DFT (r2SCAN) run on La3N2Cl (P63/mmc) finished: La-5d N(E_F) per eV per La atom = 0.60, La-4f N(E_F) per eV per La atom = 0.14, N-2p N(E_F) per eV per N atom = 0.061, Cl-3p N(E_F) per eV per Cl atom = 0.026
DFT (r2SCAN) run on ScPt2In (Fm-3m) finished: Sc-3d N(E_F) per eV per Sc atom = 0.49, Pt-5d N(E_F) per eV per Pt atom = 0.29, In-5s N(E_F) per eV per In atom = 0.080, In-5p N(E_F) per eV per In atom = 0.34